DFT results

ordered In₀.₅Al₀.₅As₀.₅Sb₀.₅ (space group Pm) by revPBE+D3(BJ) -> formation energy from the elements -0.09 eV atom⁻¹
ordered AgIn₀.₅Al₀.₅Se₂ (space group I4̄) by MACE-MPA-0 (machine-learned potential) -> formation energy from the elements -0.54 eV atom⁻¹
ordered Na₁.₂₅Li₀.₇₅O (space group P4̄3m) by MACE-MPA-0 (machine-learned potential) -> formation energy from the elements -1.42 eV atom⁻¹
3R-niobium disulphide, 2D form, 1L by PBE+D3(BJ) -> formation energy from the elements -1.08 eV atom⁻¹
ordered LaPt₂Ga₁.₅Al₁.₅ (space group P6/mmm) by PBE (remark: doubtful: it includes the strain energy of another functional's geometry) -> formation energy from the elements -0.88 eV atom⁻¹
ordered Mg₀.₅Zn₀.₅Ga₀.₅Al₁.₅O₄ (space group R3m) by PBE (remark: doubtful: it includes the strain energy of another functional's geometry) -> formation energy from the elements -2.54 eV atom⁻¹
In5GaP6 (space group P3m1) by r2SCAN (remark: doubtful: it includes the strain energy of another functional's geometry) -> formation energy from the elements -0.38 eV atom⁻¹
Co₅FeMn₂ (space group I4/mmm) by PBE (remark: doubtful: it includes the strain energy of another functional's geometry) -> formation energy from the elements 0.00 eV atom⁻¹
W₃TaSe₈ (space group Pmm2) by PBEsol (remark: doubtful: it includes the strain energy of another functional's geometry) -> formation energy from the elements -0.64 eV atom⁻¹
ordered InSe₀.₅S₀.₅ (space group R3m) by PBE+D3(BJ) -> formation energy from the elements -0.53 eV atom⁻¹
Al4InP3Sb2 (space group Cm) by r2SCAN -> formation energy from the elements -0.44 eV atom⁻¹
MnThSe₃ (space group Cmcm) by PBEsol (remark: not the ground state) -> formation energy from the elements -1.17 eV atom⁻¹